With vdW-DF3-opt2, we obtain for orthorhombic Pb3ZnHg2Te6 (Cmmm, orthorhombic) a computed Eg of 0.00 eV.
Calculations on triclinic NaLiInGaS4 (P1, triclinic) with HSE06 hybrid DFT yield a computed Eg of 1.68 eV.
Calculations on rhombohedral Ba4N2HCl (R-3m, rhombohedral) with GW (G₀W₀@r2SCAN) yield a computed Eg of 1.89 eV.
Calculations on PbFCl-type BaFI with optB88-vdW yield a computed Eg of 4.48 eV.